{"compound": "Pd4CuAuSn4", "space_group": "C2/m, monoclinic", "method": "r²SCAN", "mean distance from Au to its 6 nearest neighbours [Å]": 2.810, "mean distance from Cu to its 6 nearest neighbours [Å]": 2.707}